First-principles data

1. CsRbLi4Cl6 (#12): HSE mean bond length at the Rb site for 8-fold coordination 3.463 Å, mean bond length at the Cs site for 8-fold coordination 3.494 Å
2. Rb3TlSi2Se6 (#1): r²SCAN mean bond length at the Rb site for 8-fold coordination 3.684 Å
3. RbTlSiSe3 (P1): r²SCAN mean bond length at the Rb site for 8-fold coordination 3.644 Å